Calculated properties

Al(hfac) adsorbed on Cu(111), hfac: hexafluoroacetylacetonate | rev-vdW-DF2 | nearest surface Cu distance from adsorbate Al 2.41 Å | Al–O bond length in the adsorbate 1.82 Å | O–C bond length in the adsorbate 1.30 Å | d_max(C-C) within the adsorbate 1.53 Å | C–F bond length in the adsorbate 1.35 Å